| compound | case | method | remark | transition level above valence band of amorphous InGaZn4O7 (+1/0) [eV] | transition level above valence band of amorphous InGaZn4O7 (0/-1) [eV] |
|---|---|---|---|---|---|
| O-deficient site (V_O) with added N close to the a-Al2O3/a-InGaZn4O7 interface | 0.2 Å into the amorphous Al2O3 from interface 1 | TASK | one site in one model; a metastable level in HSE06; the glass itself may hold the carrier; the same calculation in HSE06 missed its lab check | 0.23 | 0.40 |